Formula, Case, Functional, Remark, C 1s XPS binding energy referred to the vacuum level of the surface before adsorption and calibrated to a single measured peak [eV]
(101) face of alpha-cristobalite SiO2 carrying 4.9 hydroxyls per square nanometre as single silanols, "C atom (in a molecule with no bond to the surface; bonded to 3 F and C) of intact adsorbed CF3COOH, adsorption density 0.61 nm⁻²", PBEsol ΔSCF on r²SCAN+rVV10 geometries, "its lab check passed, but had no case like this", 298.37